Relaxed structures from a DFT study of P on Si's site at the C core of the basal 90° Shockley partial in SiC (P63mc)

They can include metastable forms and reference structures, such as a clean host or a free molecule. Learned potentials proposed many of the starting structures, and made any amorphous part.

The defect in the dipole's cell (C448PSi447, charge -1), relaxed in r2SCAN:
896
Lattice="19.5304 -20.1947 -1.4829 17.7455 20.1947 1.5496 0 0 12.3107" pbc="T T T"
C 7.015 -2.961 -0.069
Si 5.313 -2.249 -0.065
C 19.092 -17.972 -0.021
Si 20.89 -17.347 -0.015
C 20.976 -15.452 0.002
C 15.685 -15.425 -0.009
Si 17.459 -14.803 -0.001
Si 22.77 -14.826 0.011
C 17.497 -12.909 0.017
C 22.811 -12.92 0.03
Si 15.735 -12.276 0.016
Si 21.04 -12.287 0.026
C 10.429 -10.409 0.022
C 15.737 -10.398 0.032
C 21.052 -10.392 0.041
Si 13.965 -9.777 0.031
Si 19.274 -9.761 0.04
C 8.651 -7.937 0.007
C 13.947 -7.902 0.046
Si 10.421 -7.333 0.029
C 10.411 -5.477 0.042
C 31.813 -5.321 0.03
Si 6.939 -4.829 -0.024
Si 28.182 -4.578 0.036
C 33.733 -2.815 0
C 28.172 -2.604 0.002
Si 31.966 -2.153 -0.018
Si 26.385 -12.316 0.05
C 26.398 -10.397 0.054
Si 24.619 -9.749 0.051
C 19.255 -7.866 0.056
C 24.618 -7.832 0.064
C 29.974 -7.83 0.052
Si 15.703 -7.261 0.055
Si 21.026 -7.232 0.063
Si 26.402 -7.18 0.066
C 15.656 -5.385 0.076
C 20.976 -5.341 0.081
C 26.387 -5.258 0.079
Si 12.145 -4.798 0.066
Si 17.401 -4.73 0.08
Si 22.744 -4.694 0.09
C 12.087 -2.92 0.1
C 17.292 -2.841 0.1
C 22.631 -2.8 0.119
Si 10.332 -2.348 0.133
Si 15.492 -2.218 0.097
Si 20.803 -2.188 0.11
Si 26.231 -2.076 0.129
C 15.294 -0.34 0.143
C 20.592 -0.305 0.129
Si 13.415 0.238 0.115
Si 18.782 0.318 0.114
Si 24.054 0.371 0.189
C 25.848 -0.219 0.297
C 9.758 -0.554 0.455
C 8.22 -0.552 1.175
C 29.619 -0.195 1.304
Si 4.674 0.3 1.443
Si 31.407 0.385 1.429
Si 18.237 -17.334 1.519
C 18.322 -15.442 1.536
Si 14.83 -14.776 1.532
Si 20.105 -14.812 1.543
Si 7.77 -7.336 1.542
C 7.782 -5.481 1.528
C 4.426 -2.878 1.479
C 30.998 -2.762 1.533
Si 7.873 -2.381 1.471
Si 2.7 -2.214 1.478
Si 34.666 -2.188 1.534
Si 29.209 -2.053 1.502
C 2.872 -0.318 1.46
C 34.869 -0.294 1.498
Si 36.671 0.331 1.517
C 4.898 2.192 1.473
C 31.582 2.274 1.502
Si 6.737 2.79 1.486
Si 33.355 2.881 1.518
Si 28.165 3.024 1.526
C 6.799 4.692 1.517
C 28.178 4.872 1.542
Si 29.947 5.454 1.541
C 12.205 9.769 1.548
Si 10.429 10.431 1.543
Si 15.775 10.399 1.549
C 15.8 12.304 1.532
C 21.104 12.288 1.539
Si 17.585 12.929 1.531
Si 22.876 12.899 1.542
Si 12.243 12.969 1.529
C 17.644 14.822 1.514
C 22.912 14.775 1.523
Si 14.099 15.481 1.508
Si 19.435 15.452 1.512
C 19.549 17.349 1.488
Si 17.805 17.994 1.484
C 23.644 -15.464 1.551
C 14.855 -12.894 1.551
C 20.148 -12.913 1.561
C 25.482 -12.939 1.585
Si 13.09 -12.268 1.551
Si 18.381 -12.284 1.559
Si 23.709 -12.293 1.575
C 13.087 -10.402 1.565
C 18.389 -10.396 1.575
C 23.724 -10.388 1.586
Si 11.313 -9.795 1.562
Si 16.615 -9.766 1.574
Si 21.943 -9.755 1.584
Si 27.292 -9.75 1.595
C 11.302 -7.932 1.568
C 16.594 -7.88 1.591
C 21.932 -7.852 1.599
C 27.298 -7.82 1.601
Si 13.058 -7.29 1.582
Si 18.357 -7.244 1.597
Si 23.71 -7.211 1.605
Si 29.081 -7.175 1.59
C 13.023 -5.42 1.602
C 18.305 -5.359 1.615
C 23.672 -5.312 1.623
C 29.095 -5.239 1.577
Si 9.546 -4.897 1.592
Si 14.758 -4.75 1.611
Si 20.061 -4.715 1.623
Si 30.925 -4.664 1.566
Si 25.45 -4.647 1.628
C 9.555 -3.068 1.639
C 14.658 -2.862 1.637
C 19.947 -2.823 1.645
Si 12.869 -2.255 1.649
Si 18.137 -2.202 1.639
C 10.49 2.092 1.627
C 15.939 2.196 1.627
C 21.255 2.23 1.636
C 26.431 2.393 1.636
Si 12.295 2.751 1.615
Si 17.699 2.832 1.623
Si 22.989 2.879 1.639
C 12.229 4.66 1.59
C 17.614 4.723 1.601
C 22.923 4.765 1.607
Si 8.615 5.284 1.563
Si 14.013 5.316 1.59
Si 19.377 5.363 1.6
Si 24.664 5.437 1.595
C 8.63 7.218 1.555
C 13.988 7.229 1.573
C 19.339 7.258 1.58
C 24.644 7.307 1.577
C 29.953 7.323 1.559
Si 12.2 7.85 1.562
Si 17.555 7.874 1.574
Si 22.87 7.901 1.578
Si 28.18 7.928 1.562
C 17.55 9.767 1.556
C 22.859 9.774 1.563
Si 21.091 10.401 1.558
Si 26.4 10.393 1.566
C 25.359 -2.746 1.665
Si 23.495 -2.157 1.662
C 12.562 -0.384 1.712
C 17.947 -0.318 1.657
C 23.231 -0.278 1.714
Si 16.126 0.301 1.655
Si 21.431 0.338 1.671
Si 10.685 0.196 1.829
Si 26.627 0.547 1.878
Si 7.469 0.21 2.795
Si 28.831 0.55 2.807
C 5.59 -0.355 2.922
C 7.007 -2.978 3.022
Si 5.328 -2.249 3.005
C 32.231 -0.265 2.983
Si 2.04 0.322 2.998
Si 34.028 0.347 3.031
C 7.666 2.112 2.996
C 2.219 2.215 3.009
C 29.006 2.397 3.044
Si 4.033 2.833 3.011
Si 30.764 2.944 3.048
Si 16.778 15.462 3.05
C 16.891 17.36 3.028
C 19.089 -17.97 3.058
Si 20.886 -17.343 3.064
C 15.685 -15.425 3.068
C 20.974 -15.449 3.081
Si 17.458 -14.802 3.076
Si 22.767 -14.823 3.09
C 17.497 -12.909 3.095
C 22.809 -12.918 3.109
Si 15.735 -12.276 3.093
Si 21.039 -12.286 3.104
Si 26.387 -12.314 3.128
C 10.43 -10.408 3.099
C 15.736 -10.398 3.109
C 21.052 -10.391 3.119
C 26.399 -10.396 3.132
Si 13.964 -9.776 3.107
Si 19.273 -9.761 3.117
Si 24.62 -9.748 3.129
C 8.65 -7.942 3.086
C 13.944 -7.899 3.12
C 19.255 -7.866 3.133
C 24.618 -7.831 3.141
C 29.974 -7.828 3.13
Si 10.423 -7.345 3.11
Si 15.701 -7.258 3.129
Si 21.026 -7.232 3.14
Si 26.402 -7.18 3.143
C 10.416 -5.499 3.129
C 15.653 -5.378 3.148
C 31.813 -5.321 3.108
Si 6.937 -4.845 3.058
Si 12.146 -4.812 3.147
Si 28.182 -4.578 3.114
C 33.733 -2.815 3.078
C 28.172 -2.604 3.079
Si 31.966 -2.153 3.06
C 34.198 2.238 3.056
Si 9.538 2.688 3.134
C 9.52 4.625 3.115
C 14.934 4.704 3.136
C 20.278 4.74 3.144
C 25.546 4.837 3.135
C 30.81 4.818 3.075
Si 5.919 5.341 3.053
Si 11.317 5.286 3.122
Si 16.707 5.347 3.135
Si 22.031 5.385 3.141
Si 27.3 5.472 3.091
C 11.307 7.214 3.105
C 16.671 7.248 3.116
C 21.998 7.272 3.12
C 27.295 7.332 3.1
Si 9.528 7.86 3.093
Si 14.882 7.864 3.109
Si 20.219 7.884 3.116
Si 25.521 7.921 3.112
C 9.536 9.785 3.083
C 14.882 9.766 3.091
C 20.209 9.769 3.099
C 25.513 9.782 3.106
Si 13.104 10.408 3.085
Si 18.438 10.401 3.092
Si 23.74 10.394 3.101
C 13.127 12.323 3.07
C 18.458 12.297 3.074
C 23.742 12.267 3.085
Si 14.92 12.939 3.068
Si 20.235 12.919 3.075
C 14.976 14.837 3.051
C 20.288 14.807 3.057
Si 22.069 15.424 3.058
C 20.977 -5.341 3.158
C 26.388 -5.258 3.157
Si 17.4 -4.728 3.155
Si 22.744 -4.694 3.168
C 12.088 -2.933 3.186
C 17.289 -2.838 3.175
C 22.632 -2.8 3.196
Si 10.324 -2.394 3.217
Si 15.49 -2.219 3.175
Si 20.805 -2.187 3.186
Si 26.231 -2.076 3.207
C 15.269 -0.337 3.196
C 20.598 -0.304 3.205
Si 13.429 0.271 3.219
Si 18.792 0.321 3.187
C 13.245 2.165 3.168
C 18.613 2.215 3.166
C 23.87 2.262 3.185
Si 15.02 2.809 3.159
Si 20.36 2.852 3.169
Si 25.57 2.975 3.173
Si 24.055 0.371 3.267
C 25.849 -0.219 3.374
C 9.899 -0.565 3.509
C 8.308 -0.549 4.214
C 29.618 -0.195 4.382
Si 7.9 -2.378 4.539
C 2.918 -0.317 4.52
Si 4.751 0.295 4.487
Si 31.406 0.385 4.507
C 4.925 2.188 4.536
Si 6.772 2.768 4.543
C 17.982 19.89 4.546
Si 18.235 -17.333 4.596
C 23.647 -15.468 4.623
C 18.321 -15.441 4.614
Si 14.83 -14.776 4.61
Si 20.104 -14.811 4.621
C 14.855 -12.894 4.629
C 20.148 -12.913 4.639
Si 13.091 -12.269 4.629
Si 18.381 -12.283 4.637
C 13.088 -10.404 4.642
Si 11.315 -9.8 4.641
C 11.305 -7.939 4.649
Si 7.77 -7.34 4.621
C 7.785 -5.486 4.609
Si 30.925 -4.663 4.644
C 4.44 -2.872 4.557
C 30.998 -2.761 4.611
Si 2.713 -2.212 4.553
Si 34.665 -2.188 4.613
Si 29.209 -2.053 4.579
C 34.867 -0.294 4.578
Si 36.667 0.332 4.597
C 31.581 2.274 4.58
Si 33.355 2.881 4.596
Si 28.165 3.024 4.604
C 6.812 4.68 4.585
C 28.178 4.872 4.619
Si 8.624 5.282 4.639
Si 29.947 5.454 4.618
C 8.633 7.218 4.632
C 29.953 7.323 4.637
Si 12.202 7.856 4.642
Si 28.18 7.928 4.639
C 12.206 9.773 4.626
C 17.551 9.769 4.635
C 22.858 9.772 4.642
Si 10.43 10.434 4.621
Si 15.775 10.402 4.628
Si 21.089 10.399 4.636
Si 26.399 10.39 4.644
C 15.8 12.305 4.61
C 21.101 12.285 4.618
Si 17.585 12.928 4.61
Si 22.873 12.892 4.62
Si 12.243 12.969 4.607
C 17.644 14.821 4.593
C 22.91 14.766 4.603
Si 14.099 15.481 4.586
Si 19.435 15.451 4.592
C 19.548 17.347 4.571
Si 17.804 17.993 4.566
C 25.483 -12.943 4.659
Si 23.71 -12.294 4.651
C 18.389 -10.396 4.652
C 23.725 -10.389 4.664
Si 16.615 -9.766 4.651
Si 21.943 -9.755 4.662
Si 27.292 -9.749 4.673
C 16.593 -7.878 4.665
C 21.932 -7.852 4.676
C 27.298 -7.82 4.679
Si 13.06 -7.295 4.661
Si 18.357 -7.244 4.673
Si 23.71 -7.211 4.683
Si 29.081 -7.174 4.668
C 13.029 -5.426 4.68
C 18.305 -5.358 4.69
C 23.672 -5.312 4.701
C 29.095 -5.239 4.655
Si 9.55 -4.909 4.674
Si 14.763 -4.753 4.69
Si 20.062 -4.715 4.699
Si 25.45 -4.647 4.706
C 9.568 -3.083 4.739
C 14.668 -2.864 4.714
C 19.948 -2.823 4.72
C 25.359 -2.746 4.742
Si 12.884 -2.258 4.727
Si 18.14 -2.203 4.714
Si 23.496 -2.156 4.74
C 17.949 -0.318 4.72
Si 16.137 0.304 4.718
Si 21.433 0.339 4.748
C 10.515 2.086 4.71
C 15.948 2.199 4.702
C 21.254 2.231 4.714
C 26.43 2.393 4.714
Si 12.312 2.762 4.702
Si 17.706 2.835 4.701
Si 22.989 2.88 4.717
C 12.237 4.668 4.668
C 17.618 4.725 4.679
C 22.923 4.765 4.685
Si 14.02 5.324 4.67
Si 19.38 5.365 4.679
Si 24.664 5.437 4.672
C 13.991 7.235 4.651
C 19.341 7.259 4.659
C 24.645 7.307 4.655
Si 17.558 7.876 4.653
Si 22.87 7.9 4.657
C 12.608 -0.377 4.792
C 23.232 -0.278 4.791
Si 10.729 0.186 4.938
Si 26.626 0.547 4.957
Si 7.515 0.212 5.878
Si 28.831 0.55 5.886
C 5.625 -0.353 5.995
C 19.093 -17.971 6.132
Si 20.891 -17.345 6.136
C 15.685 -15.425 6.146
Si 6.948 -4.833 6.137
C 7.039 -2.96 6.107
Si 5.348 -2.244 6.083
Si 31.965 -2.152 6.138
C 32.23 -0.264 6.061
Si 2.062 0.322 6.062
Si 34.026 0.347 6.109
C 7.685 2.11 6.067
C 2.227 2.215 6.079
C 34.197 2.238 6.134
C 29.006 2.397 6.122
Si 4.044 2.828 6.077
Si 30.764 2.944 6.126
Si 5.923 5.334 6.123
C 13.127 12.323 6.149
Si 14.92 12.939 6.147
C 14.975 14.836 6.129
C 20.292 14.808 6.135
Si 22.075 15.428 6.135
Si 16.778 15.462 6.128
C 16.89 17.36 6.107
C 20.976 -15.45 6.156
Si 17.458 -14.802 6.154
Si 22.77 -14.827 6.164
C 17.497 -12.909 6.173
C 22.811 -12.921 6.185
Si 15.735 -12.277 6.171
Si 21.04 -12.287 6.182
Si 26.386 -12.315 6.203
C 10.43 -10.409 6.178
C 15.737 -10.399 6.186
C 21.052 -10.392 6.197
C 26.398 -10.397 6.209
Si 13.965 -9.779 6.184
Si 19.274 -9.761 6.195
Si 24.62 -9.749 6.206
C 8.651 -7.94 6.167
C 13.947 -7.904 6.197
C 19.255 -7.866 6.21
C 24.618 -7.831 6.219
C 29.974 -7.829 6.208
Si 10.426 -7.349 6.19
Si 15.703 -7.261 6.206
Si 21.026 -7.232 6.217
Si 26.402 -7.18 6.221
C 10.423 -5.502 6.21
C 15.657 -5.381 6.224
C 20.977 -5.341 6.235
C 26.387 -5.258 6.234
C 31.813 -5.321 6.186
Si 12.154 -4.818 6.223
Si 17.404 -4.731 6.233
Si 22.744 -4.694 6.245
Si 28.182 -4.578 6.192
C 33.732 -2.815 6.156
C 28.172 -2.603 6.157
C 13.263 2.167 6.244
C 18.612 2.214 6.245
Si 9.559 2.681 6.215
Si 15.029 2.813 6.239
Si 20.359 2.851 6.248
C 9.527 4.622 6.191
C 14.94 4.707 6.214
C 20.278 4.739 6.223
C 25.546 4.837 6.213
C 30.81 4.818 6.152
Si 11.321 5.287 6.202
Si 16.71 5.349 6.214
Si 22.031 5.385 6.22
Si 27.3 5.471 6.169
C 11.309 7.215 6.183
C 16.673 7.25 6.194
C 21.998 7.272 6.199
C 27.296 7.332 6.177
Si 9.529 7.861 6.17
Si 14.883 7.865 6.188
Si 20.22 7.884 6.196
Si 25.521 7.92 6.19
C 9.537 9.786 6.16
C 14.882 9.767 6.17
C 20.209 9.769 6.178
C 25.513 9.781 6.185
Si 13.104 10.409 6.164
Si 18.438 10.401 6.172
Si 23.74 10.393 6.179
C 18.459 12.298 6.153
C 23.743 12.266 6.164
Si 20.236 12.92 6.153
C 12.107 -2.941 6.257
C 17.298 -2.841 6.252
C 22.632 -2.8 6.273
Si 10.352 -2.389 6.292
Si 15.504 -2.222 6.253
Si 20.805 -2.188 6.263
Si 26.231 -2.076 6.285
C 15.318 -0.339 6.256
C 20.596 -0.304 6.279
Si 13.507 0.273 6.283
Si 18.789 0.32 6.262
Si 24.054 0.371 6.345
C 23.87 2.262 6.263
Si 25.57 2.974 6.251
C 25.848 -0.219 6.453
C 9.958 -0.561 6.569
C 8.341 -0.531 7.322
C 29.617 -0.195 7.461
C 4.442 -2.867 7.627
Si 7.929 -2.348 7.634
Si 2.714 -2.21 7.625
C 2.921 -0.315 7.59
Si 4.757 0.297 7.556
Si 31.406 0.385 7.585
C 4.925 2.188 7.605
Si 6.767 2.767 7.61
C 19.551 17.349 7.645
Si 17.807 17.994 7.64
C 17.995 19.89 7.615
Si 18.238 -17.334 7.673
C 23.648 -15.471 7.699
C 18.323 -15.442 7.691
Si 14.83 -14.776 7.688
Si 20.106 -14.813 7.698
C 14.856 -12.894 7.707
C 20.149 -12.914 7.717
C 25.484 -12.945 7.736
Si 13.091 -12.269 7.707
Si 18.382 -12.284 7.715
Si 23.71 -12.296 7.728
C 13.089 -10.404 7.721
C 18.39 -10.397 7.73
C 23.725 -10.39 7.741
Si 11.315 -9.801 7.72
Si 16.616 -9.767 7.728
Si 21.943 -9.756 7.739
C 11.307 -7.94 7.73
C 16.594 -7.881 7.743
Si 7.774 -7.329 7.701
Si 13.063 -7.301 7.738
Si 29.081 -7.175 7.745
C 7.794 -5.467 7.691
C 29.094 -5.239 7.733
Si 30.925 -4.664 7.721
C 30.998 -2.761 7.689
Si 34.666 -2.188 7.689
Si 29.209 -2.053 7.657
C 34.87 -0.294 7.652
Si 36.672 0.332 7.668
C 31.581 2.274 7.658
Si 33.354 2.881 7.674
Si 28.165 3.024 7.682
C 6.811 4.679 7.656
C 12.24 4.665 7.745
C 28.178 4.872 7.697
Si 8.621 5.287 7.709
Si 14.019 5.32 7.749
Si 29.947 5.454 7.696
C 8.631 7.22 7.706
C 13.991 7.232 7.728
C 19.34 7.258 7.738
C 24.644 7.307 7.733
C 29.953 7.323 7.715
Si 12.202 7.852 7.722
Si 17.556 7.875 7.733
Si 22.87 7.9 7.735
Si 28.18 7.928 7.718
C 12.206 9.771 7.705
C 17.551 9.768 7.714
C 22.859 9.773 7.721
Si 10.43 10.432 7.699
Si 15.775 10.4 7.708
Si 21.091 10.401 7.714
Si 26.399 10.391 7.724
C 15.801 12.304 7.689
C 21.105 12.288 7.696
Si 17.585 12.929 7.688
Si 22.877 12.898 7.698
Si 12.243 12.969 7.685
C 17.645 14.822 7.67
C 22.919 14.774 7.681
Si 14.098 15.481 7.664
Si 19.437 15.453 7.669
Si 27.292 -9.751 7.751
C 21.931 -7.852 7.754
C 27.298 -7.821 7.757
Si 18.357 -7.245 7.751
Si 23.71 -7.211 7.76
C 13.036 -5.434 7.756
C 18.307 -5.361 7.768
C 23.671 -5.312 7.779
Si 9.566 -4.908 7.755
Si 14.77 -4.76 7.769
Si 20.063 -4.716 7.777
Si 25.45 -4.647 7.784
C 9.615 -3.071 7.845
C 14.68 -2.875 7.794
C 19.951 -2.824 7.798
C 25.358 -2.746 7.82
Si 12.91 -2.26 7.793
Si 18.144 -2.204 7.794
Si 23.495 -2.157 7.818
C 12.725 -0.385 7.809
C 17.956 -0.32 7.799
Si 16.144 0.298 7.803
Si 21.428 0.338 7.826
C 10.533 2.073 7.789
C 15.943 2.194 7.785
C 21.253 2.23 7.793
C 26.43 2.393 7.792
Si 12.317 2.756 7.783
Si 17.701 2.832 7.782
Si 22.988 2.879 7.796
C 17.615 4.723 7.759
C 22.923 4.764 7.763
Si 19.378 5.363 7.758
Si 24.664 5.436 7.751
C 23.229 -0.278 7.869
Si 10.903 0.164 7.954
Si 26.626 0.547 8.035
Si 7.507 0.225 9.016
Si 28.831 0.55 8.964
C 5.599 -0.346 9.074
C 32.232 -0.264 9.137
Si 2.057 0.321 9.132
C 7.661 2.127 9.139
C 19.094 -17.972 9.21
Si 20.892 -17.347 9.214
C 20.977 -15.452 9.234
C 15.685 -15.425 9.224
Si 17.459 -14.803 9.232
Si 22.771 -14.828 9.242
Si 15.736 -12.276 9.249
C 8.653 -7.938 9.243
Si 6.953 -4.805 9.217
C 7.036 -2.918 9.182
C 33.733 -2.815 9.233
C 28.172 -2.603 9.235
Si 5.337 -2.23 9.154
Si 31.966 -2.152 9.215
Si 34.029 0.347 9.185
C 2.228 2.213 9.153
C 34.198 2.238 9.211
C 29.006 2.397 9.199
Si 4.045 2.825 9.152
Si 30.764 2.945 9.204
C 30.81 4.818 9.23
Si 5.924 5.331 9.197
Si 27.3 5.471 9.247
Si 9.529 7.856 9.247
C 9.537 9.783 9.238
C 14.88 9.762 9.249
Si 13.104 10.407 9.242
Si 18.439 10.402 9.25
C 13.127 12.322 9.227
C 18.461 12.299 9.23
C 23.747 12.273 9.242
Si 14.92 12.939 9.224
Si 20.238 12.923 9.231
C 14.975 14.837 9.206
C 20.295 14.811 9.212
Si 22.077 15.434 9.211
Si 16.778 15.462 9.204
C 16.891 17.36 9.182
C 17.498 -12.91 9.25
C 22.812 -12.921 9.262
Si 21.04 -12.288 9.259
Si 26.386 -12.317 9.281
C 10.43 -10.409 9.256
C 15.738 -10.399 9.264
C 21.053 -10.392 9.274
C 26.398 -10.398 9.286
Si 13.965 -9.778 9.264
Si 19.274 -9.762 9.273
Si 24.62 -9.749 9.284
C 13.947 -7.903 9.278
C 19.255 -7.867 9.288
C 24.618 -7.832 9.297
C 29.974 -7.83 9.285
Si 10.426 -7.348 9.27
Si 15.705 -7.264 9.285
Si 21.026 -7.232 9.295
Si 26.401 -7.18 9.299
C 10.426 -5.5 9.29
C 15.66 -5.389 9.302
C 20.976 -5.342 9.314
C 26.387 -5.258 9.312
C 31.813 -5.321 9.263
Si 12.162 -4.835 9.299
Si 17.405 -4.732 9.311
Si 22.744 -4.694 9.323
Si 28.182 -4.579 9.27
C 12.084 -2.967 9.326
C 17.303 -2.845 9.329
P 10.401 -2.352 9.338
Si 15.508 -2.225 9.338
Si 20.804 -2.188 9.343
C 15.325 -0.347 9.336
Si 18.783 0.318 9.346
C 13.238 2.135 9.328
C 18.61 2.211 9.325
C 23.869 2.262 9.341
Si 9.516 2.694 9.262
Si 15.006 2.793 9.324
Si 20.357 2.85 9.326
Si 25.57 2.974 9.328
C 9.514 4.629 9.255
C 14.929 4.693 9.293
C 20.277 4.738 9.301
C 25.546 4.837 9.29
Si 11.312 5.272 9.278
Si 16.702 5.341 9.294
Si 22.03 5.384 9.298
C 11.307 7.206 9.26
C 16.668 7.244 9.273
C 21.997 7.272 9.277
C 27.295 7.332 9.255
Si 14.878 7.857 9.268
Si 20.219 7.885 9.274
Si 25.521 7.92 9.268
C 20.21 9.77 9.256
C 25.514 9.782 9.263
Si 23.741 10.398 9.257
C 22.631 -2.8 9.352
Si 26.23 -2.076 9.362
C 10.346 -0.676 9.419
C 20.592 -0.305 9.361
Si 13.478 0.229 9.404
Si 24.053 0.371 9.423
C 25.847 -0.22 9.53
C 29.619 -0.195 10.538
C 8.028 -0.394 10.649
Si 4.718 0.293 10.637
C 4.434 -2.866 10.703
Si 7.885 -2.272 10.718
Si 2.706 -2.211 10.702
Si 29.209 -2.053 10.735
C 2.897 -0.317 10.666
C 34.871 -0.294 10.73
Si 36.673 0.331 10.746
Si 31.407 0.385 10.662
C 4.914 2.184 10.689
C 31.582 2.274 10.735
Si 6.755 2.769 10.699
C 6.806 4.68 10.738
C 17.645 14.822 10.747
Si 14.099 15.481 10.741
Si 19.436 15.454 10.745
C 19.551 17.349 10.718
Si 17.807 17.994 10.715
C 17.992 19.89 10.689
Si 18.238 -17.335 10.751
C 23.646 -15.469 10.78
C 18.323 -15.443 10.768
Si 14.831 -14.776 10.765
Si 20.106 -14.814 10.775
C 14.855 -12.894 10.784
C 20.149 -12.914 10.794
C 25.483 -12.943 10.815
Si 13.091 -12.269 10.784
Si 18.382 -12.284 10.792
Si 23.71 -12.295 10.806
C 13.089 -10.404 10.799
C 18.39 -10.397 10.808
C 23.725 -10.389 10.819
Si 11.315 -9.799 10.798
Si 16.616 -9.767 10.807
Si 21.943 -9.756 10.817
Si 27.292 -9.751 10.828
C 11.306 -7.938 10.808
C 16.594 -7.88 10.823
C 21.931 -7.852 10.832
C 27.298 -7.821 10.834
Si 7.776 -7.324 10.775
Si 13.062 -7.295 10.821
Si 18.357 -7.245 10.83
Si 23.71 -7.211 10.838
Si 29.081 -7.175 10.823
C 7.795 -5.461 10.761
C 13.033 -5.428 10.842
C 18.305 -5.361 10.849
C 29.094 -5.239 10.81
Si 9.554 -4.869 10.811
Si 14.772 -4.761 10.846
Si 30.925 -4.664 10.799
C 9.593 -2.995 10.804
C 30.998 -2.762 10.767
Si 34.666 -2.188 10.766
C 10.346 2.027 10.841
Si 33.356 2.881 10.751
Si 28.165 3.024 10.759
C 12.2 4.606 10.823
C 17.613 4.719 10.836
C 22.923 4.764 10.841
C 28.178 4.872 10.775
Si 8.617 5.28 10.787
Si 13.994 5.288 10.825
Si 19.376 5.362 10.835
Si 24.664 5.437 10.828
Si 29.947 5.454 10.774
C 8.63 7.215 10.785
C 13.98 7.213 10.806
C 19.339 7.257 10.814
C 24.644 7.307 10.811
C 29.953 7.323 10.793
Si 12.198 7.848 10.798
Si 17.555 7.872 10.809
Si 22.87 7.901 10.813
Si 28.18 7.928 10.796
C 12.205 9.768 10.782
C 17.551 9.767 10.79
C 22.86 9.775 10.798
Si 10.429 10.43 10.776
Si 15.775 10.399 10.784
Si 21.092 10.404 10.792
Si 26.399 10.392 10.801
C 15.801 12.304 10.766
C 21.108 12.293 10.773
Si 17.585 12.929 10.765
Si 22.881 12.906 10.775
Si 12.242 12.968 10.763
C 22.924 14.787 10.757
C 23.671 -5.312 10.856
Si 20.062 -4.716 10.857
Si 25.45 -4.647 10.861
C 14.681 -2.894 10.864
C 19.949 -2.824 10.878
C 25.358 -2.746 10.898
Si 12.909 -2.232 10.885
Si 18.139 -2.205 10.874
Si 23.494 -2.157 10.896
C 12.762 -0.442 10.921
C 17.944 -0.322 10.887
C 23.229 -0.278 10.947
Si 9.866 0.138 10.945
Si 16.119 0.291 10.893
Si 21.427 0.338 10.905
C 15.938 2.188 10.864
C 21.253 2.23 10.87
C 26.431 2.393 10.869
Si 12.233 2.644 10.853
Si 17.696 2.827 10.859
Si 22.988 2.879 10.873
Si 26.626 0.547 11.112
Si 28.831 0.55 12.041
C 5.462 -0.353 12.212
C 32.232 -0.265 12.215
Si 7.244 0.244 12.151
Si 2.049 0.319 12.218
C 2.224 2.211 12.235
Si 4.038 2.827 12.237
Si 34.029 0.347 12.263
C 7.599 2.128 12.268
C 34.199 2.237 12.289
C 29.007 2.397 12.277
Si 30.765 2.944 12.281
C 9.502 4.62 12.349
C 30.81 4.818 12.308
Si 5.921 5.335 12.28
Si 27.3 5.472 12.324
C 11.304 7.203 12.336
C 16.667 7.243 12.349
C 27.295 7.332 12.333
Si 9.528 7.855 12.325
Si 14.877 7.856 12.34
Si 20.219 7.885 12.35
Si 25.521 7.921 12.346
C 9.536 9.782 12.316
C 14.88 9.761 12.323
C 20.21 9.77 12.332
C 25.514 9.783 12.34
Si 13.103 10.407 12.318
Si 18.438 10.402 12.326
Si 23.742 10.399 12.334
C 13.127 12.322 12.304
C 18.46 12.299 12.307
C 23.748 12.276 12.318
Si 14.92 12.939 12.301
Si 20.237 12.923 12.308
C 14.975 14.837 12.283
C 20.292 14.811 12.288
Si 22.074 15.434 12.287
Si 16.778 15.462 12.282
C 16.891 17.36 12.259
C 13.224 2.139 12.403
C 18.61 2.212 12.402
C 23.87 2.262 12.418
Si 9.481 2.683 12.37
Si 14.999 2.792 12.391
Si 20.357 2.85 12.403
Si 25.57 2.974 12.406
C 14.926 4.691 12.369
C 20.277 4.738 12.378
C 25.546 4.837 12.368
Si 11.306 5.266 12.351
Si 16.699 5.34 12.367
Si 22.03 5.384 12.375
C 21.997 7.272 12.354
C 17.988 19.889 13.77
